[r²SCAN+rVV10] ZnFeAl2Te6 in P2, no. 3: magnetic moment per atom = 0.0 μB/atom
[r²SCAN+rVV10] Li3Sr2CaBi3 in P63/mcm, no. 193: magnetic moment per atom = 0.0 μB/atom
[r²SCAN+rVV10] Ni2Au2Se5 in P2/m, no. 10: magnetic moment per atom = 0.0 μB/atom
[DFT (r2SCAN)] NiAl3Ge3 in Cmcm: magnetic moment per atom = 0.0 μB/atom
[DFT (r2SCAN)] SrTiCu in Cmcm, no. 63 (remark: the magnetic order is undecided): magnetic moment per atom = 0.1 μB/atom
[r²SCAN+U+rVV10] Bi2Ni2O5 in P-1: magnetic moment per atom = 0.0 μB/atom
[DFT (r2SCAN)] Ba4Sb2O9 in P21/c, no. 14: magnetic moment per atom = 0.0 μB/atom
[rev-vdW-DF2] Pb2Sb2Te3 in R-3m: magnetic moment per atom = 0.0 μB/atom
[r²SCAN+rVV10] In5BiSe in P3, no. 143: magnetic moment per atom = 0.0 μB/atom
[DFT (r2SCAN)] Ho2Fe2Si2C in C2/m (remark: 4f moments left out): magnetic moment per atom = 0.0 μB/atom
[r²SCAN+U] CaMn2F6 in Immm: magnetic moment per atom = 0.0 μB/atom
[DFT (r2SCAN)] TaV2C2 in R-3m, no. 166: magnetic moment per atom = 0.0 μB/atom